First-principles data

(101) In2BiP surface in I-42d, tetragonal
functional: r²SCAN+rVV10
surface energy: 0.68 J/m²

(131) C49 hafnium disilicide surface
functional: PBEsol
surface energy: 1.75 J/m²

(01-11) SrCa2P2 surface in P-3m1, trigonal
functional: r2SCAN
remark: perhaps lowered by a distortion
surface energy: 0.74 J/m²

(0001) Al2WO6 surface in P-31m, trigonal
functional: r2SCAN
remark: may be polar
surface energy: 5.79 J/m²

PtIrTe3 in R-3m, (0001) surface
functional: r²SCAN+D4
surface energy: 0.34 J/m²

(100) La4ThSbTe4 surface in I4/m, tetragonal
functional: r²SCAN+rVV10
surface energy: 0.79 J/m²

(010) AlTa2O6 surface in Cmmm, orthorhombic
functional: r2SCAN
surface energy: 0.86 J/m²

(110) RbPd4Sb12 surface in Im-3, cubic
functional: r2SCAN
surface energy: 0.45 J/m²